Task: estimate the GGA-PBEsol result for interstitial O next to a vacancy of Hf in Hf2Si (I4/mcm) (remark: not checked against measurements).
Answer: E_f − E_f,min for O sites, Hf-rich limit bounded by zero native defect formation energy 4.46 eV, E_f − E_f,min for O sites, Si-rich limit bounded by zero native defect formation energy 2.44 eV and ΔEf relative to the most stable O site (midpoint chemical potentials) 3.45 eV

Task: estimate the binary-encounter-Bethe (BEB) theory on G0W0 levels//ωB97X-D3(BJ) result for gaseous SiH2(OH)2 (name: dihydroxysilane) (remark: this method missed its lab check).
Answer: peak electron-impact TICS 7.46 Å²

Task: estimate the r²SCAN on r²SCAN+rVV10 geometries result for a Co atom (in C2CoNO3; bonded to N and 2 C, and to O of the surface) of the adsorbed product of the step Co(CO)3(NO) → Co(CO)2(NO)* + CO on (101) surface of α-cristobalite SiO2 with a single-silanol density of 4.9 nm⁻² (areal coverage of 0.61 per square nanometer) (remark: the product may have lower forms).
Answer: ground-state q_Bader(Co) 0.75 e, Bader charge on Co in the core-hole state, including the charge of the hole 0.66 e and increase in the adsorbate's Bader electron population with the core hole (an overestimate of the charge transfer) 0.10

Task: estimate the GGA-PBEsol result for the band of the C-H stretch of CH3 bonded to N (mixed with the antisymmetric C-H stretch of CH3 bonded to N; the 2nd highest in wavenumber of 4 such; 2 modes per cell) at the reacting site after the step Hf(NMe2)4 → Hf(NMe2)3* + NMe2* on Ru(0001) covered by a quarter monolayer of hcp-hollow O in a (2×2) structure (lateral cell size 1.0 nm²) (remark: not checked against measurements; the product may have lower forms).
Answer: integrated IR absorption intensity per cell, polarised along the surface normal 50 km/mol

Task: estimate the r²SCAN on HSE06 geometries result for the Cd-Zn pair (CdGa–ZnGa) in GaP (charge -1, spin 1/2, about Cs symmetry, nucleus: Zn with 4 P at 2.34 to 2.39 Å, part of the defect, 2.36 Å from the atom with the most spin) (remark: the isotropic part lacks core polarization).
Answer: isotropic part of the zinc-67 hyperfine coupling -12.6 MHz and ⁶⁷Zn anisotropic hyperfine constant b (A∥ = a + 2b) 2.78 MHz

Task: estimate the PBEsol on HSE06 geometries result for a Pt dopant on a Ti site (PtTi) in antiferrodistortive SrTiO3 (charge +1, spin 1/2, about C1 symmetry, nucleus: Ti with 6 O at 1.84 to 2.07 Å, 3.98 Å from the atom with the most spin) (remark: not checked against measurements; some of the distortion may be the host's own).
Answer: e²qQ/h of ⁴⁷Ti 7.84 MHz

Task: estimate the r²SCAN with half a core hole result for an O atom (of a hydroxyl; neighbours Ga at 1.98 Å (which has 4 O), Zn at 2.05 Å (4 O), In at 2.23 Å (6 O); H at 1.023 Å; 1.02 Å from the defect) at interstitial H (charge +1; as a hydroxyl; nearest metals Zn at 2.4 Å, Ga at 2.5 Å, In at 2.6 Å, In at 2.8 Å and In at 2.9 Å) in a-InGaZnO (In:Ga:Zn = 4:1:1) (remark: such values missed their lab check; a learned potential made the glass).
Answer: shift in the O K-edge absorption threshold with respect to the same atom without the defect 1.95 eV and defect-induced shift of the same atom's O K-edge absorption centroid 1.58 eV

Task: estimate the RPBE at r²SCAN's lattice result for the Zn-Be pair (Zn_Ga–Be_i) in GaN (charge +1, Cs symmetry, local vibrational mode: the 3rd highest of 7, in a phonon gap) (remark: its lab check passed, but had no case like this).
Answer: harmonic vibrational frequency 501 cm⁻¹

Q: What does LAK on r²SCAN geometries give for an O atom (bonded to 3 In; 3.69 Å from the defect) at interstitial H (charge +1; as a hydroxyl; nearest metals In at 2.6 Å, In at 2.7 Å, In at 3.1 Å, In at 3.3 Å and In at 3.4 Å) in a-In2O3 (remark: such values missed their lab check; a learned potential made the glass; includes a lasting rearrangement of the glass)?
A: The ¹⁷O quadrupole coupling constant (C_Q) is 4.56 MHz.

Task: estimate the r²SCAN result for an O atom (bonded to 1 In and 2 Ga; to 1 In and 3 Ga without the defect; 3.20 Å from the defect) at an O vacancy (charge +2; the missing O was bonded to 2 In and 1 Ga; nearest metals In at 2.1 Å, Ga at 2.2 Å, In at 2.5 Å, In at 2.9 Å and In at 3.1 Å) in amorphous In-Ga oxide (In:Ga = 1:2) (remark: such values missed their lab check; a learned potential made the glass; includes a lasting rearrangement of the glass; the sign means little, as η is near 1).
Answer: ¹⁷O quadrupole coupling constant (C_Q) 3.85 MHz and EFG asymmetry parameter η 0.96

Task: estimate the LAK on r²SCAN geometries result for a Zn atom (bonded to 4 O; 2.51 Å from the defect) at interstitial H (charge +1; as a hydroxyl; nearest metals Ga at 2.3 Å, Zn at 2.5 Å, Zn at 2.5 Å, Ga at 2.9 Å and Ga at 3.1 Å) in amorphous Ga-Zn oxide (Ga:Zn = 2:1) (remark: such values missed their lab check; a learned potential made the glass).
Answer: C_Q (e²qQ/h) of ⁶⁷Zn 16.1 MHz

Task: estimate the HISS result for oxygen vacancy with incorporated nitrogen near the interface between amorphous HfO2 and the amorphous SiO2 beneath it (d_int = 1.2 Å (in a-HfO2, from interface #1)) (remark: one site in one model; a nearby site is lower; a lower state of another sort isn't counted; a lower structure may be missing; includes a wider rearrangement of the stack; not checked against measurements).
Answer: energy gain on capture of a free N atom (positive if bound) without change of the charge state +2 2.66 eV